Computed values

Compound  Space group  Theory  Bulk modulus B [GPa]
Cu2HgPbS4  I-42m  PET-OMAD-S (machine-learned potential)  65